DFT results

Q: What does r2SCAN meta-GGA give for an O atom (bonded to 1 In and 3 Zn at 1.92 to 2.38 Å) in a-InGaZnO$_{4}$ at a low density of 5.24 g/cm³ (quenched structure 3, no defects) (remark: such values missed their lab check; a learned potential made the glass; the sign means little, as η is near 1)?
A: The ¹⁷O quadrupolar coupling constant C_Q is 4.03 MHz and the asymmetry parameter of the nuclear quadrupole interaction is 0.98.

Task: estimate the HSE06 on r2SCAN geometries result for an O atom (bonded to 1 In and 3 Zn; 3.25 Å from the defect) at an O vacancy holding one H (charge +1; as H on metal; the missing O was bonded to 4 Zn; nearest metals Zn at 2.0 Å, Zn at 2.1 Å, Zn at 2.2 Å, Zn at 2.6 Å and Zn at 3.6 Å) in a-InZnO (In:Zn = 1:5) (remark: such values missed their lab check; a learned potential made the glass; includes a lasting rearrangement of the glass).
Answer: ¹⁷O quadrupolar coupling constant C_Q 3.40 MHz

Task: estimate the HSE06 on r2SCAN geometries result for an O atom (neighbours Ga at 1.85 Å (which has 3 O), In at 2.10 Å (5 O), In at 2.22 Å (6 O); 2.73 Å from the defect) at an O vacancy holding one H (charge +1; as H on metal; the missing O was bonded to 1 In, 1 Ga and 1 Zn; nearest metals Ga at 1.7 Å, Zn at 1.9 Å, In at 2.9 Å, Zn at 3.5 Å and Ga at 3.5 Å) in amorphous 1:2:1 indium-gallium-zinc oxide (remark: such values missed their lab check; a learned potential made the glass; includes a lasting rearrangement of the glass).
Answer: ¹⁷O quadrupolar coupling constant C_Q 4.07 MHz and asymmetry parameter of the nuclear quadrupole interaction 0.57

Task: estimate the HSE06 on r2SCAN geometries result for an O atom (bonded to 1 In and 2 Ga; to 2 In and 2 Ga without the defect; 2.29 Å from the defect) at an O vacancy (charge 0; the missing O was bonded to 1 In and 2 Ga; nearest metals Ga at 1.6 Å, In at 1.6 Å, Ga at 2.7 Å, Ga at 3.0 Å and In at 3.2 Å) in a-InGaO (In:Ga = 1:1) (remark: such values missed their lab check; a learned potential made the glass; the sign means little, as η is near 1).
Answer: ¹⁷O quadrupolar coupling constant C_Q -3.56 MHz

Q: What does r2SCAN meta-GGA give for an O atom (bonded to 1 In, 2 Ga and 1 Zn; 2.52 Å from the defect) at an O vacancy holding one H (charge +1; as H on metal; the missing O was bonded to 2 Ga and 1 Zn; nearest metals Ga at 1.8 Å, Zn at 1.9 Å, Ga at 2.6 Å, Ga at 2.7 Å and Ga at 3.7 Å) in amorphous In-Ga-Zn oxide (In:Ga:Zn = 2:1:1) (remark: such values missed their lab check; a learned potential made the glass)?
A: The ¹⁷O quadrupolar coupling constant C_Q is 4.03 MHz and the asymmetry parameter of the nuclear quadrupole interaction is 0.34.

Q: What does HSE06 on r2SCAN geometries give for an O atom (bonded to 3 In and 1 Ga; 2.95 Å from the defect) at interstitial H (charge -1; as H on metal; nearest metals In at 1.8 Å, In at 2.2 Å, Ga at 2.6 Å, In at 2.8 Å and In at 3.4 Å) in amorphous In-Ga-Zn oxide (In:Ga:Zn = 3:1:1) (remark: such values missed their lab check; a learned potential made the glass; usually not the lowest form at this charge; includes a lasting rearrangement of the glass)?
A: The ¹⁷O quadrupolar coupling constant C_Q is 3.55 MHz.

Q: What does HSE06 on r2SCAN geometries give for an O atom (bonded to 1 In and 3 Zn; 3.22 Å from the defect) at an O vacancy holding one H (charge +1; as H on metal; the missing O was bonded to 1 Ga and 2 Zn; nearest metals Zn at 1.7 Å, Zn at 1.8 Å, Ga at 2.6 Å, Zn at 3.1 Å and Ga at 3.2 Å) in amorphous 1:1:2 indium-gallium-zinc oxide (remark: such values missed their lab check; a learned potential made the glass)?
A: The ¹⁷O quadrupolar coupling constant C_Q is -3.09 MHz.

Q: What does r2SCAN meta-GGA give for an O atom (bonded to 2 Ga and 1 Zn; 2.52 Å from the defect) at an O vacancy holding one H (charge +1; as H on metal; the missing O was bonded to 3 Ga; nearest metals Ga at 1.8 Å, Ga at 2.0 Å, Ga at 2.1 Å, Ga at 2.8 Å and Ga at 3.4 Å) in amorphous 1:4:1 indium-gallium-zinc oxide (remark: such values missed their lab check; a learned potential made the glass)?
A: The ¹⁷O quadrupolar coupling constant C_Q is 5.42 MHz and the asymmetry parameter of the nuclear quadrupole interaction is 0.58.

Task: estimate the HSE06 on r2SCAN geometries result for an O atom (bonded to 3 In and 1 Zn; 3.09 Å from the defect) at an O vacancy holding one H (charge -1; as H on metal; the missing O was bonded to 1 In and 3 Zn; nearest metals Zn at 2.0 Å, Zn at 2.1 Å, Zn at 2.4 Å, In at 2.5 Å and Zn at 3.1 Å) in amorphous In-Zn oxide (In:Zn = 1:3) (remark: such values missed their lab check; a learned potential made the glass; it may ionize in a larger cell; metals trap two of the electrons, and in HSE06 such forms are almost never as stable as charge +1; includes a lasting rearrangement of the glass).
Answer: ¹⁷O quadrupolar coupling constant C_Q 1.12 MHz

Task: estimate the r2SCAN with semicore states result for an O atom (bonded to 3 Ga at 1.84 to 2.10 Å) in amorphous Ga2O3 (defect-free, quenched sample 2) (remark: such values missed their lab check; a learned potential made the glass).
Answer: ¹⁷O quadrupolar coupling constant C_Q 3.80 MHz

Q: What does r2SCAN meta-GGA give for an O atom (bonded to 1 In, 1 Ga and 2 Zn; 3.53 Å from the defect) at an O vacancy (charge 0; the missing O was bonded to 2 In and 2 Ga; nearest metals Ga at 1.5 Å, Ga at 1.9 Å, In at 2.4 Å, In at 2.5 Å and Zn at 3.5 Å) in amorphous 4:2:3 indium-gallium-zinc oxide (remark: such values missed their lab check; a learned potential made the glass; it may ionize in a larger cell)?
A: The ¹⁷O quadrupolar coupling constant C_Q is -2.06 MHz and the asymmetry parameter of the nuclear quadrupole interaction is 0.87.

Q: What does LAK on r2SCAN geometries give for an O atom (bonded to 2 In and 2 Zn; to 1 In, 1 Ga and 2 Zn without the defect; 3.48 Å from the defect) at interstitial H (charge -1; as a hydroxyl; nearest metals In at 2.6 Å, In at 2.6 Å, Ga at 2.7 Å, Zn at 2.8 Å and In at 3.1 Å) in amorphous 3:1:2 indium-gallium-zinc oxide (remark: such values missed their lab check; a learned potential made the glass; it may ionize in a larger cell; metals trap two of the electrons, and in HSE06 such forms are almost never as stable as charge +1)?
A: The ¹⁷O quadrupolar coupling constant C_Q is 3.04 MHz.

Task: estimate the LAK on r2SCAN geometries result for an O atom (bonded to 4 In; 3.49 Å from the defect) at an O vacancy holding two H (charge +2; as one H on metal and a hydroxyl; the missing O was bonded to 4 In; nearest metals In at 2.1 Å, In at 2.2 Å, In at 2.7 Å, In at 3.1 Å and In at 3.5 Å) in a-InZnO (In:Zn = 2:1) (remark: such values missed their lab check; a learned potential made the glass).
Answer: ¹⁷O quadrupolar coupling constant C_Q -2.00 MHz